First-principles data

| formula | space group | case | functional | result |
|---|---|---|---|---|
| LaIrCu | Imma | - | HISS+SOC | calculated E$_{gap}$ 0.00 eV |
| rock-salt tin monoselenide | Fm$\bar{3}$m | (111) plane strained biaxially by +0.75% | GGA-PBEsol | ΔE vs. the undeformed cell 0.685 meV atom⁻¹; average in-plane stress (tensile positive) 0.573 GPa |